{"formula": "InSbTe4", "sg": "C2/m", "xc": "r2SCAN+rVV10", "net magnetization [Bohr magnetons per atom]": 0.00}